DFT results

Q: What does MACE-MPA-0 (machine-learned potential) give for LuScAl₂O₆ in I4̄2m?
A: The ΔEf is -3.3 eV atom⁻¹.